DFT results

Compound & Space group & Case & Functional & Remark & Result \\
\hline
ordered In$_{0.375}$Ga$_{0.625}$P & Fmm2, #42 & - & hybrid DFT (HSE06) & doubtful: it includes the strain energy of another functional's geometry & ΔE$_{f}$ -0.42 eV atom⁻¹ \\
ordered Sn$_{0.5}$Ge$_{0.5}$S$_{0.5}$Se$_{1.5}$ & Cm, #8 & 2D sheet, 2 ML & DFT (LDA) & doubtful & EA 5.58 eV \\
AlHf$_{2}$B$_{6}$ & P6/mmm, #191 & (10$\bar{1}$0)-oriented surface, film thickness 18.5 Å & r2SCAN+SOC & - & work function φ 4.34 eV \\
CuLuSrSe$_{3}$ & Cmcm, #63 & - & DSH & - & computed largest gap near E$_{F}$ 2.332 eV; computed HOMO-LUMO energy gap ΔE$_{HL}$ 2.332 eV \\
AlCuNiCo & F$\bar{4}$3m, #216 & (110)-oriented surface, film thickness 4.0 Å & DFT (r2SCAN) & doubtful: it includes the strain energy of another functional's geometry & surface energy σ 1.87 J/m² \\
Cu$_{2}$Ag$_{5}$ & C2/m, #12 & - & PET-OMAD-S (machine-learned potential) & without LO-TO splitting & highest Γ-point phonon frequency 217 cm^-1 \\
AlMnTlF$_{6}$ & P312, #149 & neutral aluminum self-interstitial, 27-atom simulation cell & PBEsol+U & - & total spin moment m$_{s}$ of the cell 16 μB; largest single-site spin moment (m$_{max}$) 5.163 μB \\
Cs3KIn6 & I-4m2 & - & DFT (r2SCAN) & doubtful: it includes the strain energy of another functional's geometry & enthalpy of mixing ΔH$_{mix}$ from the I4/mmm end members Cs$_{2}$In$_{3}$ and K$_{2}$In$_{3}$ 4.331 meV per atom \\
Co3Ni & I4/mmm & Ga substituting for Co (site 2 of 2), 1 in 24 & DFT-PBEsol & - & substitution energy -0.67 eV \\
Ni$_{7}$Nb$_{2}$ & C2/m, #12 & (001)-oriented surface, film thickness 17.6 Å & hybrid DFT (HSE06) & - & near-Fermi-level density of states (DOS, window half-width ≈ 0.2 eV) 0.499 states/eV per atom \\
Y4ScAu5 & P4/mmm & (110) surface, 4.9 Å film & hybrid DFT (HSE06) & - & near-Fermi-level density of states (DOS, window half-width ≈ 0.2 eV) 0.787 states/eV per atom \\
PbHgSr & P6$_{3}$mc, #186 & - & rev-vdW-DF2 & doubtful: it includes the strain energy of another functional's geometry & ΔE$_{f}$ -0.47 eV atom⁻¹ \\
TaNiP & Pnma & (010) surface, 5.3 Å film & PET-MAD-S 1.6 (machine-learned potential) & - & surface energy σ 2.28 J/m² \\
RuNbTa$_{2}$ & Fm$\bar{3}$m, #225 & neutral ruthenium vacancy defect, 32-atom simulation cell & MVS & - & near-Fermi-level density of states (DOS, window half-width ≈ 0.4 eV) 0.770 states/eV per atom \\
SiSTe & P2$_{1}$/c, #14 & - & LAK & - & hole effective mass (harmonic mean over directions) 1.433 m_e; optical transition energy (median) 5.842 eV \\
IrRu$_{5}$W$_{2}$ & I4/mmm, #139 & neutral ruthenium-on-tungsten antisite, 32-atom simulation cell & r2SCAN+SOC & - & near-Fermi-level density of states (DOS, window half-width ≈ 0.4 eV) 0.812 states/eV per atom \\
VTi$_{2}$Ge$_{2}$ & P4/mbm, #127 & (100)-oriented surface, film thickness 6.5 Å & DFT-PBEsol & - & total magnetic moment per atom 0.40 μ_B/atom \\
Ga$_{2}$Au$_{2}$Sb & P6$_{3}$/mmc, #194 & neutral antimony-on-gold antisite, 30-atom simulation cell & DFT-PBEsol & - & near-Fermi-level density of states (DOS, window half-width ≈ 0.4 eV) 0.345 states/eV per atom \\
PtSSe & Cm, #8 & 2D sheet, 2 ML & DFT (r2SCAN) & doubtful & EA 4.79 eV \\
K3H2F & I4/mmm & neutral K vacancy (next to 4 F and 2 H), 30-atom cell, from the pure elements & mBEEF & doubtful: it includes the strain energy of another functional's geometry & formation energy 3.50 eV \\
Pt$_{2}$MgSrSi$_{2}$ & P$\bar{3}$m1, #164 & - & DFT (r2SCAN) & - & near-Fermi-level density of states (DOS, window half-width ≈ 0.2 eV) 0.349 states/eV per atom \\
ordered Mg$_{0.2}$Cd$_{0.8}$S$_{0.6}$Te$_{0.4}$ & I$\bar{4}$m2, #119 & (100)-oriented surface, film thickness 6.5 Å & hybrid DFT (HSE06) & - & computed VBM–CBM gap 2.03 eV \\
HgCd$_{2}$Mg$_{3}$Te$_{6}$ & Cm, #8 & neutral tellurium vacancy defect (site 6 of 6), vs. pure elements, 36 atoms/cell & PET-OMAD-S+D3(BJ) (machine-learned potential) & - & formation energy 2.89 eV \\
Pt$_{6}$Y$_{2}$Si & C2/m, #12 & (100)-oriented surface, film thickness 9.3 Å & vdW-DF3-opt1 & doubtful: it includes the strain energy of another functional's geometry & surface energy σ 1.86 J/m² \\